DFT results

PtSnO4 (I41md) by r²SCAN -> root-mean-square displacement of Pt along one axis at 0 K 0.023 angstrom, root-mean-square displacement of Sn along one axis at 0 K 0.029 angstrom, root-mean-square displacement of O along one axis at 0 K 0.054 angstrom
barium nickel iridium arsenide BaNiIrAs2 (I-4m2, No. 119), 193Ir Mössbauer resonance by r²SCAN -> quadrupole splitting ΔEQ of Ir -0.03 mm/s
Cu2HgGeSeS3 (Cm, No. 8) by r²SCAN -> electric field gradient Vzz at Hg 10.6 ×10²¹ V/m², electric field gradient asymmetry η at the mercury nucleus 0.45
BaAu6Si (R-3m) by r²SCAN -> magnitude of the Au quadrupole coupling constant 207 MHz, highest Au NQR frequency 109 MHz
SbSeI (Pnma, No. 62) by revTPSS -> E_form -0.35 eV per atom [measured: formation enthalpy -22.3 kcal/mol (vapour pressure measurement)]
Mn6FeZnN2 (P4/mmm) by r2SCAN with spin–orbit coupling -> magnetic anisotropy constant K 0.22 MJ/m³, magnetic anisotropy energy (MAE) 0.024 meV per magnetic atom
strontium titanium oxide Sr6TiO8 (Fm-3m, No. 225), Ti-on-Sr antisite, in the growth that favours it most by r2SCAN with HSE06 band edges (remark: further charges may be stable) -> formation energy for EF in the middle of the band gap -1.43 eV
Os2Al3 (I4/mmm), 189Os Mössbauer spectrum by r²SCAN -> e²qQ for Os -5.82 mm/s, electric field gradient Vzz at Os -8.18 ×10²¹ V/m², electric field gradient asymmetry η at the osmium nucleus 0.00
Pb15TiO17 (Pmm2), neutral Ti vacancy, Ti-rich by r2SCAN+rVV10 -> unrelaxed E_form 16.14 eV
C10H10CoN4O4 (P21/c) by r2SCAN+rVV10 -> average QTAIM atomic volume of Co 9.6 Å3, average QTAIM atomic volume of C 8.1 Å3, average QTAIM atomic volume of O 14.3 Å3, average QTAIM atomic volume of N 11.5 Å3, average QTAIM atomic volume of H 5.0 Å3
Ba-Pt-Au compound Ba3Pt2Au4 (C2/m, No. 12) by r²SCAN -> electric field gradient Vzz at Pt 22.3 ×10²¹ V/m², electric field gradient asymmetry η at the platinum nucleus 0.11
molybdenite (MoS2) (P63/mmc, No. 194), Sb at the Mo position by DD-RSH-CAM (remark: further charges may be stable) -> acceptor ionization energy (0/-) 0.27 eV, (0/-) level's depth below the conduction band minimum 1.08 eV
Cs2CuAuBr2Cl4 (I4/mmm, No. 139) by r2SCAN+rVV10 shifted to the HSE06 gap -> real refractive index (589 nm) 1.41
ZrGeO4 (I41/a, No. 88), Ge-on-Zr antisite, in the growth that favours it most by r2SCAN with HSE06 band edges (remark: further charges may be stable) -> formation energy in the +3 charge state with the Fermi level at the valence band maximum -0.52 eV
La-Hf-Nb-Ir compound LaHfNbIr2 (I-4m2, No. 119) by r²SCAN -> electric field gradient Vzz at Ir -23.4 ×10²¹ V/m², electric field gradient asymmetry η at the iridium nucleus 0.24, magnitude of the Ir quadrupole coupling constant 462 MHz, highest Ir NQR frequency 233 MHz
Ag2SiO3 (P212121, No. 19), Al at the Si position, in equilibrium with the phases into which the crystal would decompose by r2SCAN with HSE06 band edges (remark: further charges may be stable) -> formation energy for EF in the middle of the band gap 0.81 eV